## wurtzite ZnO with Na on 25% of the cation sites and B on 25% of the cation sites, stress-free, one quasi-random Zn24Na12B12O48 cell, single domain
r2SCAN+rVV10 results
frozen-ion piezoelectric constant e33: -0.39 C m⁻²
piezoelectric tensor component e33, internal-displacement contribution: 1.44 C m⁻²
clamped-ion elastic stiffness C33: 292 GPa

## Sc- and P-codoped o-HfO2 (Pca2₁), Sc at 6.25% and P at 6.25% of the cation sublattice, fully relaxed (zero stress), one Hf28Sc2P2O64 SQS realization, single ferroelectric domain, Voigt axes 1 ∥ long lattice vector and 3 ∥ P counted from fluorite
r2SCAN+rVV10 results
frozen-ion piezoelectric constant e33: 0.51 C m⁻²
piezoelectric tensor component e33, internal-displacement contribution: -1.93 C m⁻²
clamped-ion elastic stiffness C33: 456 GPa